Calculated properties

1. Si DB with Si_2O backbonding near the HfSiO4/Si(001) interface, 0.6 Å into the Si from interface 2, the lower (001) face of Si against HfSiO4, total charge 0, reaction: Si-H → H in one of that atom's back bonds: HISS (remark: one path at one site in one model; the same calculation in HSE06 missed its lab check) forward barrier 2.30 eV, reverse barrier 0.18 eV, reaction energy (final less initial state) 2.12 eV
2. Si dangling bond bonded to three C atoms near the interface between nitrided SiO2 and the polar faces of 4H-SiC, 0.7 Å into the 4H-SiC from interface 1, the Si face, (0001), of 4H-SiC against nitrided SiO2, total charge 0, reaction: Si• + HCl → Si-Cl + H: HSE06 (remark: one path at one site in one model; not checked against measurements) forward barrier 0.25 eV, reverse barrier 0.60 eV, reaction energy (final less initial state) -0.35 eV
3. Si3≡Si• dangling bond near the HfO2/Si(001) interface, 0.7 Å into the Si from interface 2, the lower (001) face of Si against HfO2, total charge 0, reaction: Si• + HF → Si-F + H: r2SCAN (remark: one path at one site in one model; the released atom ends up bonded, not free; more than one step, with one saddle converged; the reactants have a lower arrangement; a carrier stays in the bands, so the reacting atoms have another charge; not checked against measurements) forward barrier 0.14 eV
4. near-interface Si dangling bond with two Si and one Ge back-bonds at SiO2 on Si-strained Si0.75Ge0.25(110), 0.8 Å into the Si0.75Ge0.25 from interface 2, total charge 0, reaction: Si• + HF → Si-F + H: LC-ωPBE (remark: one path at one site in one model; the released atom ends up bonded, not free; not checked against measurements) forward barrier 1.63 eV, reverse barrier 1.47 eV, reaction energy (final less initial state) 0.16 eV
5. intact Si–O bond close to the SiO2/polar-face Al0.25Ga0.75N interface, 1.6 Å into the amorphous SiO2 from interface 1, the metal face, (0001), of Al0.25Ga0.75N against SiO2, total charge 0, reaction: Si-O + HF → Si-F + H-O: RPBE (remark: one path at one site in one model; may include a change elsewhere in the stack; not checked against measurements) forward barrier 1.69 eV, reverse barrier 2.71 eV, reaction energy (final less initial state) -1.02 eV
6. unbroken Ga-O bond near the interface between amorphous SiO2 and β-Ga2O3(-201), 0.0 Å into the β-Ga2O3 from interface 1, total charge 0, reaction: Ga-O + HCl → Ga-Cl + H-O: HISS (remark: one path at one site in one model; the bonds that change differ from those named; not checked against measurements) forward barrier 1.48 eV, reverse barrier 1.73 eV, reaction energy (final less initial state) -0.24 eV
7. a Si dangling bond (backed by three C) near the interface of Al2O3 on 4H-SiC(0001), 0.8 Å into the 4H-SiC from interface 1, the Si face, (0001), of 4H-SiC against Al2O3, total charge 0, reaction: Si• + NH3 → Si-NH2 + H: LC-ωPBE (remark: one path at one site in one model; an end point may not be fully relaxed; more than one step, with one saddle converged; the path dips below its start; not checked against measurements) forward barrier 0.87 eV
8. intact Si-O bond near the interface of HfO2/SiO2 on Si-strained Si0.75Ge0.25(001), 0.5 Å into the amorphous SiO2 from interface 1, the upper (001) face of Si0.75Ge0.25 against SiO2, total charge 0, reaction: Si-O + HCl → Si-Cl + H-O: RPBE (remark: one path at one site in one model; not checked against measurements) forward barrier 0.69 eV, reverse barrier 0.40 eV, reaction energy (final less initial state) 0.29 eV
9. undercoordinated Si atom with three O neighbours near the interface in model 2 of SiO2 on Si(001), 2.6 Å into the amorphous SiO2 from interface 1, total charge 0, reaction: Si-H + H2S → Si-SH + H2: HISS (remark: one path at one site in one model; more than one step, with one saddle converged; not checked against measurements) forward barrier 2.63 eV, reverse barrier 2.44 eV
10. Ge dangling bond (O_3≡Ge•) near the nitrided GeO2/Ge(001) interface, 5.1 Å into the amorphous GeO2 from interface 1, total charge 0, reaction: Ge• + H2O → Ge-OH + H: r2SCAN+rVV10 (remark: one path at one site in one model; the released atom ends up bonded, not free; not checked against measurements) forward barrier 1.60 eV, reverse barrier 1.49 eV, reaction energy (final less initial state) 0.11 eV
11. near-interface Si dangling bond backed by three N, Si3N4 on the polar faces of Al0.25Ga0.75N, 1.0 Å into the amorphous Si3N4 from interface 2, the N face, (000-1), of Al0.25Ga0.75N against Si3N4, total charge 0, reaction: Si-H + HCl → Si-Cl + H2: HSE06 (remark: one path at one site in one model; not checked against measurements) forward barrier 0.65 eV, reverse barrier 0.77 eV, reaction energy (final less initial state) -0.12 eV
12. near-interface Al-O bond (regular, non-defective) in the Al2O3/Si(001) stack, 1.8 Å into the amorphous Al2O3 from interface 1, the upper (001) face of Si against Al2O3, total charge 0, reaction: Al-O + H2O → Al-OH + H-O: r2SCAN (remark: one path at one site in one model; an end point may not be fully relaxed; more than one step, with one saddle converged; the path dips below its start; not checked against measurements) forward barrier 0.44 eV
13. regular Zr-O bond near the a-ZrO2/a-Al2O3 interface, 1.3 Å into the amorphous ZrO2 from interface 1, total charge 0, reaction: Zr-O + H2 → Zr-H + H-O: r2SCAN+rVV10 (remark: one path at one site in one model; not checked against measurements) forward barrier 0.38 eV, reverse barrier 0.76 eV, reaction energy (final less initial state) -0.38 eV
14. a Ge dangling bond (backed by three Ge) near the interface of Al2O3 on Ge(001), 0.6 Å into the Ge from interface 2, the lower (001) face of Ge against Al2O3, total charge 0, reaction: among the atoms of Ge• + HCl, a step that breaks O-Al, Al-Cl, O-H and Al-Cl and forms Ge-Cl, Ge-H and Al-O: r2SCAN (remark: one path at one site in one model; a more direct path may be much lower; more than one step, with one saddle converged; not checked against measurements) forward barrier 2.81 eV, reverse barrier 0.79 eV
15. regular Si-O bond near the interface of SiO2 on GaN(1-100), 1.3 Å into the amorphous SiO2 from interface 1, total charge 0, reaction: Si-O + H2O → Si-OH + H-O: HISS (remark: one path at one site in one model; the bonds that change differ from those named; may include a change elsewhere in the stack; not checked against measurements) forward barrier 2.26 eV, reverse barrier 2.87 eV, reaction energy (final less initial state) -0.60 eV
16. an In dangling bond (backed by two P and one O) near the interface of HfO2 on In-terminated InP(001), 0.9 Å into the InP from interface 2, the lower cation-terminated (001) face of InP against HfO2, total charge 0, reaction: In-H → bare In + H in a nearby bond: r2SCAN (remark: one path at one site in one model; the bonds that change differ from those named; not checked against measurements) forward barrier 1.75 eV
17. As DB (AsGaIn back-bonded) near Al2O3/In0.5Ga0.5As(001) with As termination, 1.3 Å into the In0.5Ga0.5As from interface 1, the upper As-terminated (001) face of In0.5Ga0.5As against Al2O3, total charge 0, reaction: among the atoms of As• + HCl, a step that breaks Al-O and Cl-H and forms As-H, Al-Cl, O-Al, O-Al, Al-O and Al-Cl: LC-ωPBE (remark: one path at one site in one model; a more direct path may be much lower; may include a change elsewhere in the stack; not checked against measurements) forward barrier 0.14 eV, reverse barrier 2.54 eV
18. V_O defect in the interface region of a-Al2O3 on a-SiO2, 6.1 Å into the amorphous SiO2 from interface 1, total charge 0, reaction: among the atoms of Si-Si + H2O, a step that breaks O-H and forms Si-H: RPBE (remark: one path at one site in one model; a more direct path may be much lower; may include a change elsewhere in the stack; the start is hardly a minimum; the top is that of the reactants' approach, before the bond breaks; the bond breaks after this top; not checked against measurements) forward barrier 0.02 eV
19. oxygen vacancy (V_O) close to the interface of ZnO(11-20) with amorphous Al2O3, 3.8 Å into the ZnO from interface 1, total charge 0, reaction: the O vacancy + H2 → 2 H on its cations: RPBE (remark: one path at one site in one model; not checked against measurements) forward barrier 0.36 eV, reverse barrier 1.33 eV, reaction energy (final less initial state) -0.97 eV
20. a Ge dangling bond (backed by two Si and one Ge) near the interface of SiO2 on relaxed Si0.5Ge0.5(001), 1.4 Å into the Si0.5Ge0.5 from interface 1, total charge 0, reaction: Ge-Cl + H2O → Ge-OH + HCl: RPBE (remark: one path at one site in one model; an end point may not be fully relaxed; more than one step, with one saddle converged; not checked against measurements) forward barrier 0.87 eV
21. an N dangling bond (backed by two Si) near the interface of Si4O5N2 on Si(001), 3.7 Å into the amorphous Si4O5N2 from interface 2, total charge +1, reaction: N-H → bare N + H on a nearby anion: HISS (remark: one path at one site in one model; a carrier stays in the bands, so the reacting atoms have another charge; not checked against measurements) forward barrier 3.16 eV
22. Si dangling bond with mixed Ge/O/Si backbonding near the interface of a HfO2/SiO2 stack on Si0.5Ge0.5(001) pseudomorphic to Si, 0.4 Å into the Si0.5Ge0.5 from interface 4, the lower (001) face of Si0.5Ge0.5 against SiO2, total charge 0, reaction: Si• + H2O → Si-OH + H: HSE06 (remark: one path at one site in one model; the molecule starts bonded to another atom; the released atom ends up bonded, not free; not checked against measurements) forward barrier 1.44 eV, reaction energy (final less initial state) -0.16 eV
23. intact Hf–O bond near the interface of non-crystalline HfO2 on a monolayer of MoS2, 1.6 Å into the amorphous HfO2 from interface 1, total charge 0, reaction: Hf-O + H2 → Hf-H + H-O: r2SCAN+rVV10 (remark: one path at one site in one model; not checked against measurements) forward barrier 0.56 eV, reverse barrier 0.22 eV, reaction energy (final less initial state) 0.34 eV
24. Ge dangling bond backed by two Si and one Ge near the interface of SiO2 on relaxed Si0.25Ge0.75(001), 1.4 Å into the Si0.25Ge0.75 from interface 1, total charge 0, reaction: Ge• + HCl → Ge-Cl + H: r2SCAN+rVV10 (remark: one path at one site in one model; the released atom ends up bonded, not free; not checked against measurements) forward barrier 0.90 eV, reverse barrier 1.08 eV, reaction energy (final less initial state) -0.17 eV
25. oxygen vacancy near the HfO2/GaN(0001) interface, 1.5 Å into the amorphous HfO2 from interface 2, the N face, (000-1), of GaN against HfO2, total charge +1, reaction: H in the O vacancy → the vacancy + H on a nearby anion: HSE06 (remark: one path at one site in one model; not checked against measurements) forward barrier 1.94 eV, reverse barrier 0.45 eV, reaction energy (final less initial state) 1.50 eV
26. V_O defect in the interface region of a-Hf0.5Zr0.5O2 on a-SiO2, 0.3 Å into the amorphous Hf0.5Zr0.5O2 from interface 1, total charge 0, reaction: the O vacancy + H2 → 2 H on its cations: r2SCAN (remark: one path at one site in one model; the H2 is bound to the site; the reactants have a lower arrangement; not checked against measurements) forward barrier 0.10 eV, reaction energy (final less initial state) -1.14 eV
27. V_O defect in the interface region of a-La2O3 on a-HfO2, 0.5 Å into the amorphous La2O3 from interface 1, total charge 0, reaction: the O vacancy + H2 → 2 H on its cations: HISS (remark: one path at one site in one model; the start was held apart, and is no minimum; the H2 is bound to the site; a doubtful saddle; no saddle lies above both ends; not checked against measurements) forward barrier 0.00 eV
28. an O vacancy near the interface of HfO2 on Ga-terminated GaAs(001), 0.1 Å into the GaAs from interface 1, the upper cation-terminated (001) face of GaAs against HfO2, total charge +1, reaction: H in the O vacancy → the vacancy + H on a nearby anion: r2SCAN (remark: one path at one site in one model; not checked against measurements) forward barrier 1.47 eV, reverse barrier 1.08 eV, reaction energy (final less initial state) 0.39 eV
29. In dangling-bond defect (2 As + 2 O backbonds) at the Al2O3/InAs(001) interface with In termination, 1.0 Å into the InAs from interface 1, the upper cation-terminated (001) face of InAs against Al2O3, total charge 0, reaction: In• + HF → In-F + H: LC-ωPBE (remark: one path at one site in one model; the released atom ends up bonded, not free; an end point may not be fully relaxed; may include a change elsewhere in the stack; the path dips below its start; the reactants have a lower arrangement; a carrier stays in the bands, so the reacting atoms have another charge; not checked against measurements) forward barrier 0.47 eV, reaction energy (final less initial state) -0.01 eV
30. regular Si-N bond adjacent to the Si3N4/Si(001) interface, 1.8 Å into the amorphous Si3N4 from interface 1, total charge 0, reaction: among the atoms of Si-N + H2O, a step that breaks Si-N and O-H and forms Si-O and N-H: RPBE (remark: one path at one site in one model; a more direct path may be much lower; not checked against measurements) forward barrier 1.14 eV, reverse barrier 1.26 eV